DFT results

## AlN (aluminum nitride), Pt_{Al} center, net spin 1 μB at charge +2 and 2 μB at charge +1
r²SCAN results
remark: such values missed their lab check
emission width at 0 K (electron capture at charge +2): 0.48 eV

## association complex formed by InH2Cl and BH3 in the gas phase before they exchange ligands to yield InH3 and BH2Cl, singlet
PW6B95-D3(BJ)//ωB97X-D3(BJ) results
remark: not checked against measurements
enthalpy at 298 K relative to the separated reactants: -120.5 kJ/mol

## amorphous InGaO_x (In/Ga = 1/5), O atom (neighbours Ga at 1.84 Å (which has 5 O), Ga at 1.96 Å (5 O), Ga at 1.98 Å (5 O), Ga at 2.21 Å (5 O)), defect-free, quenched sample 8, 1 eV broadening, energy scale calibrated to ZnO's measured peak
LAK with a full core hole on r2SCAN geometries results
remark: not checked against measurements; a learned potential made the glass
peak cross-section of the O K-edge absorption (1st of 3 peaks): 1.07 Mb
peak cross-section of the O K-edge absorption (2nd of 3 peaks): 0.85 Mb
peak cross-section of the O K-edge absorption (3rd of 3 peaks): 0.72 Mb

## α-cristobalite SiO2(101) slab with single (Q3) silanols at a coverage of 4.9 nm⁻², O atom (in C4H12NO3Si; bonded to O and C) of the adsorbed product of the step O-SiMe2(NMe2)* + O3 → O-SiMe(NMe2)(OOOMe)* (earlier: SiMe2(NMe2)2 binds at O-H and loses NMe2 as HNMe2), coverage 0.61 per nm²
HSE06 ΔSCF on r2SCAN+rVV10 geometries results
remark: not checked against measurements; the product may have lower forms; less sure, as electrons probably drifted into a level that the hole pulls down
core-level O 1s binding-energy shift (relative to O bonded to O in gaseous O3): -2.19 eV

## baddeleyite (zirconia), Sr_{Zr}-Ta_{Zr} associate, charge -2, spin 1/2, about C1 symmetry, nucleus: O with 1 Zr at 1.99 Å, 1 Ta at 2.00 Å and 1 Sr at 2.44 Å, 2.0 Å from the atom with the most spin
PBEsol on HSE06 geometries results
remark: the sign means little, as η is near 1
quadrupole coupling eQVzz/h of ¹⁷O: -1.54 MHz

## GaN/SiO2 heterostructure formed on the polar surfaces of GaN, Si atom (bonded to 3 O at 1.63 to 1.64 Å and 1 Si at 2.37 Å; 1.4 Å from the defect's centre; 2.6 Å into the amorphous SiO2 from the interface at the Ga face (0001) of GaN) at an O vacancy (charge 0; 2.5 Å into the amorphous SiO2 from the interface at the Ga face (0001) of GaN) in a stack
HSE06 ΔSCF results
remark: atoms' shifts narrowly missed their lab check; one small model of the interface; the frozen core made Si's shifts 12% too large in test molecules
core-level Si 2p binding-energy shift (relative to the same atom without the defect): -0.58 eV

## Cr monomer at a close-packed step on Rh(100)
transition-state theory on PBEsol results
remark: the same calculation in r2SCAN+rVV10 missed its lab check on barriers; functionals disagree on its spin
rate per path of descending the step by a hop (25 °C): 5.5e-08 s⁻¹
rate per path of descending the step by a hop (100 °C): 0.00055 s⁻¹
rate per path of descending the step by a hop (250 °C): 20 s⁻¹
rate per path of descending the step by a hop (400 °C): 6700 s⁻¹

## amorphous In-Ga oxide (In:Ga = 1:2), O atom (bonded to 2 In and 2 Ga; 2.83 Å from the defect) at interstitial H (charge +1; as a hydroxyl; nearest metals In at 2.5 Å, In at 2.5 Å, In at 2.7 Å, Ga at 2.7 Å and Ga at 2.7 Å)
LAK on r2SCAN geometries results
remark: such values missed their lab check; a learned potential made the glass
quadrupole coupling C_Q of ¹⁷O: 2.84 MHz

## rearranged clean β-Si3N4(0001) + 9.3 adsorbed HF per nm², 1.50 nm² cell
r2SCAN+rVV10 results
remark: a rebuilt layer, which a real surface needn't reach
mean Bader charge before the modification (lifted surface Si bonded to 3 F of the added atoms): 3.07 e
mean Bader charge after the modification (lifted surface Si bonded to 3 F of the added atoms): 3.34 e
mean length of the intact back bonds to N before the modification (lifted surface Si bonded to 3 F of the added atoms): 1.661 Å
mean length of the intact back bonds to N after the modification (lifted surface Si bonded to 3 F of the added atoms): 1.899 Å

## step HCl* → Cl* + H* on the Si-terminated TaSi2(10-12) surface with a Cl precoverage of 9.2 nm⁻², 1.53 nm² cell
harmonic transition-state theory on RPBE//rev-vdW-DF2 results
remark: the surface itself rearranges; the layer has a lower arrangement that the search missed; the layer rearranges into a higher form than its reference, and a lower one may exist; may include a further rebuilding of the surface; the layer is metastable
log10 of the forward rate constant in s⁻¹ (200 °C): -9.0
log10 of the forward rate constant in s⁻¹ (300 °C): -5.5
log10 of the forward rate constant in s⁻¹ (400 °C): -3.0

## 4H-silicon carbide (P63mc), F_{C}-P_{C} associate, 4H polytype, charge +1, spin 1/2, on the quasi-cubic site of C and the quasi-cubic site of C, about C1 symmetry, nucleus: C with 4 Si at 1.87 to 1.89 Å, 4.98 Å from the atom with the most spin
r2SCAN on HSE06 geometries results
net spin on the atom (in its Voronoi cell): 0.028 electrons

## reaction Cu(CH3N(CH2)CH2CH(CH3)O)(dmap)* → Cu(dmap)* + CH3N(CH2)CH2CH(CH3)O* on Al/Cu-terminated θ-CuAl2(101), dmap: 1-dimethylamino-2-propoxide
harmonic transition-state theory on optB88-vdW//rev-vdW-DF2 results
remark: the same calculation in rev-vdW-DF2 missed its lab check on barriers; the surface itself rearranges; no saddle was found on the path
log10 of the backward rate constant in s⁻¹ (300 °C, per site at unit coverages): 3.5